Formula & Space group & Functional & Remark & N2 dissociation TS energy (RPBE) [eV] \\
\hline
(10-12) Sc2Co3Ga surface & #164 & RPBE & on (10−12), next to Co and Sc, at a higher saddle than the lowest, with the bond at 1.81 Å & -0.60 \\